Simulation summary

Q: What does RPBE on rescaled r²SCAN geometries give for a self-supporting film (orientation (110), thickness 2.28 nm) of Cu (Fm3̄m) (18-layer slab) (remark: not checked against measurements)?
A: The excess energy with respect to bulk at 0 K is 0.085 eV/atom and the excess energy per unit nominal surface area at 0 K is 1.29 J/m^2.

Q: What does PBEsol on rescaled r²SCAN geometries give for a free-standing 1.75 nm thick (100) film of CoSi (P213) (32 atomic layers, both faces Co/Si-terminated and cut 1.32 Å above the next Co/Si layer) (remark: not checked against measurements)?
A: The excess energy with respect to bulk at 0 K is 0.225 eV/atom and the excess energy per unit nominal surface area at 0 K is 3.00 J/m^2.